We ran r²SCAN on the (10-10) ThNiIn surface (space group P-62m, hexagonal) (film thickness 18.8 Å) and found that its mean distance to the nearest neighbour is 2.799 Å, its distance between the film's outermost nuclei is 17.54 Å and its shortest distance between two atoms is 2.619 Å.